{"formula": "orthorhombic perovskite YScO3", "xc": "r2SCAN", "atomic volume [Å³ per atom]": 12}
{"formula": "KYRuH6", "sg": "No. 216", "case": "V_Y^{0}, relative to the pure elements, supercell of 72 atoms", "xc": "r2SCAN+D3(BJ)-ATM", "remark": "doubtful: it includes the strain energy of another functional's geometry", "formation enthalpy [eV]": 6.9}